Formula	System	Theory	Remark	Result
Cu_6 cluster supported on a WSe$_{2}$ monolayer	lowest-energy structure found, unreacted with the surface	HSE06+D3(BJ)//r2SCAN+rVV10	the same calculation in r2SCAN+rVV10 missed its lab check	island binding energy per atom with respect to well-separated adatoms (> 0 if bound) 1.18 eV; binding energy per atom relative to free atoms (positive = bound) 2.23 eV; E$_{frag}$ (4 + 2 atoms, fragments adsorbed) 2.40 eV
reaction Al(N(CH3)2)2(CH3O)* → Al(N(CH3)2)(CH3O)* + N(CH3)2* on Al-terminated Al3Ta(110)	-	harmonic transition-state theory on RPBE//rev-vdW-DF2	-	log10 k$_{fwd}$ (s⁻¹) at 200 °C 6.1; log10 k$_{fwd}$ (s⁻¹) at 300 °C 7.5; log10 k$_{fwd}$ (s⁻¹) at 400 °C 8.6; log10(k$_{rev}$/s⁻¹) at 300 °C, per site at unit coverages 8.4; reactive sticking coefficient at 300 °C (log10) -0.1